Calculations on Mo solute at the Σ9(114)[1$\bar{1}$0] STGB in fcc Ir (solute coverage of one atom per 1.25 nm²) with PBEsol (remark: the same calculation in r2SCAN missed its lab check) yield an E$_{seg}$ at the most favorable segregation site, relative to a substitutional site in bulk Ir (negative if bound) of -0.41 eV.